Calculations on TaMgLaSrO$_6$ in Pc, monoclinic with DFT (r2SCAN) yield a r2SCAN phonon thermal conductivity in the a direction at 300 K from Boltzmann transport theory of 3.70 W/m-K, a b-axis lattice thermal conductivity at 300 K from the Boltzmann transport equation with r2SCAN of 3.15 W/m-K, a lattice contribution to the c-axis thermal conductivity at 300 K from Boltzmann transport theory at the r2SCAN level of 3.58 W/m-K, a phonon MFP at 50% of cumulative κ$_L$ at 300 K from the Boltzmann transport equation with r2SCAN of 67.2 nm, an average lattice thermal conductivity κ$_L$ at 300 K without isotope scattering (Boltzmann transport equation, r2SCAN) of 3.51 W/m-K and a four-phonon scattering fraction for heat-carrying modes at 300 K from the Boltzmann transport equation with r2SCAN of 5.8 %.
Calculations on B1 aluminum nitride with DFT (r2SCAN) yield a r2SCAN phonon thermal conductivity in the a direction at 300 K from Boltzmann transport theory of 75.43 W/m-K, a b-axis lattice thermal conductivity at 300 K from the Boltzmann transport equation with r2SCAN of 75.43 W/m-K, a lattice contribution to the c-axis thermal conductivity at 300 K from Boltzmann transport theory at the r2SCAN level of 75.43 W/m-K, a phonon MFP at 50% of cumulative κ$_L$ at 300 K from the Boltzmann transport equation with r2SCAN of 66.4 nm, an average lattice thermal conductivity κ$_L$ at 300 K without isotope scattering (Boltzmann transport equation, r2SCAN) of 75.47 W/m-K and a four-phonon scattering fraction for heat-carrying modes at 300 K from the Boltzmann transport equation with r2SCAN of 5.0 %. As measured, AlN (P63mc) has a thermal conductivity of 170 W/(m K) (packaging material) and a thermal conductivity of 2.5 W/(cm K), or 250 W/(m K) (single crystal, 300 K, grown by sublimation).
Calculations on Ag$_2$Ti$_2$VO$_{10}$P in P2$_1$, monoclinic with r2SCAN+rVV10 yield a r2SCAN phonon thermal conductivity in the a direction at 300 K from Boltzmann transport theory of 1.67 W/m-K, a b-axis lattice thermal conductivity at 300 K from the Boltzmann transport equation with r2SCAN of 1.57 W/m-K, a lattice contribution to the c-axis thermal conductivity at 300 K from Boltzmann transport theory at the r2SCAN level of 1.59 W/m-K, a phonon MFP at 50% of cumulative κ$_L$ at 300 K from the Boltzmann transport equation with r2SCAN of 2.0 nm, an average lattice thermal conductivity κ$_L$ at 300 K without isotope scattering (Boltzmann transport equation, r2SCAN) of 1.64 W/m-K and a four-phonon scattering fraction for heat-carrying modes at 300 K from the Boltzmann transport equation with r2SCAN of 16.6 %.
Calculations on YScO$_4$ in Cm, monoclinic with DFT (r2SCAN) yield a r2SCAN phonon thermal conductivity in the a direction at 300 K from Boltzmann transport theory of 13.72 W/m-K, a b-axis lattice thermal conductivity at 300 K from the Boltzmann transport equation with r2SCAN of 12.19 W/m-K, a lattice contribution to the c-axis thermal conductivity at 300 K from Boltzmann transport theory at the r2SCAN level of 11.18 W/m-K, a phonon MFP at 50% of cumulative κ$_L$ at 300 K from the Boltzmann transport equation with r2SCAN of 35.4 nm, an average lattice thermal conductivity κ$_L$ at 300 K without isotope scattering (Boltzmann transport equation, r2SCAN) of 12.35 W/m-K and a four-phonon scattering fraction for heat-carrying modes at 300 K from the Boltzmann transport equation with r2SCAN of 3.5 %.
Calculations on wurtzite-stannite silver zinc tin sulfide with r2SCAN+rVV10 yield a r2SCAN phonon thermal conductivity in the a direction at 300 K from Boltzmann transport theory of 1.87 W/m-K, a b-axis lattice thermal conductivity at 300 K from the Boltzmann transport equation with r2SCAN of 0.88 W/m-K, a lattice contribution to the c-axis thermal conductivity at 300 K from Boltzmann transport theory at the r2SCAN level of 1.13 W/m-K, a phonon MFP at 50% of cumulative κ$_L$ at 300 K from the Boltzmann transport equation with r2SCAN of 14.9 nm, an average lattice thermal conductivity κ$_L$ at 300 K without isotope scattering (Boltzmann transport equation, r2SCAN) of 1.31 W/m-K and a four-phonon contribution to the total scattering rate of heat-carrying phonons at 300 K (dispersion-corrected r2SCAN) of 31 %.
Calculations on WYBaRbO$_6$ in P4/nmm, tetragonal with DFT (r2SCAN) yield a r2SCAN phonon thermal conductivity in the a direction at 300 K from Boltzmann transport theory of 5.80 W/m-K, a b-axis lattice thermal conductivity at 300 K from the Boltzmann transport equation with r2SCAN of 5.80 W/m-K, a lattice contribution to the c-axis thermal conductivity at 300 K from Boltzmann transport theory at the r2SCAN level of 4.81 W/m-K, a phonon MFP at 50% of cumulative κ$_L$ at 300 K from the Boltzmann transport equation with r2SCAN of 17.8 nm, an average lattice thermal conductivity κ$_L$ at 300 K without isotope scattering (Boltzmann transport equation, r2SCAN) of 5.52 W/m-K and a four-phonon scattering fraction for heat-carrying modes at 300 K from the Boltzmann transport equation with r2SCAN of 9.8 %.
With DFT (r2SCAN), we obtain for Al$_6$RbCsGe$_2$Sb$_4$ in Pmn2$_1$, orthorhombic a r2SCAN phonon thermal conductivity in the a direction at 300 K from Boltzmann transport theory of 7.32 W/m-K, a b-axis lattice thermal conductivity at 300 K from the Boltzmann transport equation with r2SCAN of 3.08 W/m-K, a lattice contribution to the c-axis thermal conductivity at 300 K from Boltzmann transport theory at the r2SCAN level of 4.12 W/m-K, a phonon MFP at 50% of cumulative κ$_L$ at 300 K from the Boltzmann transport equation with r2SCAN of 59.6 nm, an average lattice thermal conductivity κ$_L$ at 300 K without isotope scattering (Boltzmann transport equation, r2SCAN) of 4.95 W/m-K and a four-phonon scattering fraction for heat-carrying modes at 300 K from the Boltzmann transport equation with r2SCAN of 8.8 %.
Calculations on HgMgTe$_2$ in R3m, rhombohedral with r2SCAN+rVV10 yield a r2SCAN phonon thermal conductivity in the a direction at 300 K from Boltzmann transport theory of 1.77 W/m-K, a b-axis lattice thermal conductivity at 300 K from the Boltzmann transport equation with r2SCAN of 1.77 W/m-K, a lattice contribution to the c-axis thermal conductivity at 300 K from Boltzmann transport theory at the r2SCAN level of 1.13 W/m-K, a phonon MFP at 50% of cumulative κ$_L$ at 300 K from the Boltzmann transport equation with r2SCAN of 16.8 nm, an average lattice thermal conductivity κ$_L$ at 300 K without isotope scattering (Boltzmann transport equation, r2SCAN) of 1.57 W/m-K and a four-phonon scattering fraction for heat-carrying modes at 300 K from the Boltzmann transport equation with r2SCAN of 34.0 %.